Simulation summary

CuFeHf4P2 (#6) (+2% [001] uniaxial strain) was studied in PBEsol+DMFT, where its largest lasting moment of a d shell in the paramagnet equals 0.373 μB, its largest instantaneous moment of a d shell equals 1.770 μB and its mass enhancement of the quasiparticles equals 1.183.

Within r²SCAN, Mn3B (#121) is found to have a volume of 9.1 Å³/atom.

C12H4I4O2S4 (#2) (2 GPa) was studied in r2SCAN+rVV10, where its longest distance from H to its first shell of neighbours equals 1.080 Å and its change in volume equals -9.261 %.

Zr2RuSi2 (Immm) was studied in PET-OMat-S (machine-learned potential), where its volume equals 16.9 Å³/atom.

Within HSE, Ti3TaSi4C8 (#160) (2 GPa) is found to have a density of states within about 0.4 eV of the Fermi level of 0.125 states/eV per atom.

Within vdW-DF2, TaMoW2 (Fm-3m) is found to have a formation energy of -0.07 eV/atom.

Within SevenNet-0 (machine-learned potential), Bi2Ba3P4 (#15) (remark: doubtful: it relaxed to a cell whose proportions differ from the given one's by over 8%) is found to have a volume of 32.7 Å³/atom.

Within LDA, NiCo2Nb3Si3 (#156) (+1% [0001] uniaxial strain) is found to have a density of states within about 0.2 eV of the Fermi level of 0.423 states/eV per atom.

Nb6GaSn (Pm-3) was studied in r²SCAN, where its volume equals 17.9 Å³/atom.

PtRh5TaTi (#25) was studied in optB86b-vdW, where its density of states within about 0.2 eV of the Fermi level equals 0.572 states/eV per atom.

NbFeF6 (#225) (3 GPa) was studied in rVV10, where its density of states within about 0.2 eV of the Fermi level equals 0.620 states/eV per atom, its spin polarisation near the Fermi level equals -100 % and its largest spin moment on one atom equals 3.465 μB.

Hg2Pb4SeTe5 (#8) was studied in MN15-L, where its computed smallest direct gap equals 1.062 eV.

HgTlSbBr6 (#149) was studied in r²SCAN, where its elastic Debye temperature equals 91.03 K.

Cs2PdIClBr2 (Pm) was studied in GGA-PBEsol, where its hole mass (harmonic mean over directions) equals 2.281 m_e, its shear modulus (Hill average) equals 5.72 GPa, its Young's modulus (Hill average) equals 14.28 GPa, its Poisson's ratio (Hill average) equals 0.249 and its longitudinal speed of sound in a polycrystal equals 2.058 km/s.

In2AlMnSr (#123) was studied in PBEsol+SOC (remark: not the ground state; doubtful), where its density of states within about 0.2 eV of the Fermi level equals 0.351 states/eV per atom.

Within GGA-PBEsol, Co3PdGeSi3 (#146) (20 GPa) is found to have a density of states within about 0.2 eV of the Fermi level of 0.411 states/eV per atom.